| crystal | space group | functional | remark | formation energy referenced to the F-43m phases of HfCu4Zn and HfMn4Zn [meV/atom] |
|---|---|---|---|---|
| Cu2HfMn2Zn | Imm2, No. 44 | vdW-DF2 | doubtful: the cell and its end members may not have kept one structure | 104.9 |